First-principles data

Bi segregated at the Σ5 (210)[001] symmetric tilt grain boundary in bcc Mo, solute swapped for a Mo atom 0.3 Å from the plane of the boundary, one per 0.89 nm² of boundary area by r²SCAN (remark: this method missed its lab check) => segregation energy from a substitutional site in bulk Mo (negative if bound) -0.88 eV